Calculated properties

compound; case; method; remark; IR intensity per cell with the field normal to the surface [km/mol]
(2×1) reconstruction of clean Si(001); band of the Si-H stretch of SiH bonded to three Si (one mode per cell) at the reacting site after the step SiH2Cl2(g) → SiHCl2* + H* (at the two atoms of one dimer (bare Si and bare Si)), 2.4 nm² cell; DFT-PBEsol; "not checked against measurements; the product may have lower forms"; 6.7
amorphous SiO2 with 4.1 OH per nm²; "band of the umbrella of CH3 bonded to Si (mixed with the rock of CH3 bonded to N; 2 modes per cell) at the reacting site before the step O-H* + O-SiMe2(NMe2)* → (O)2SiMe2* + HNMe2 (earlier: SiMe2(NMe2)2 binds at O-H and loses NMe2 as HNMe2), 1.5 nm² cell"; DFT-PBEsol; "not checked against measurements; one small patch, and a learned potential made the glass"; 27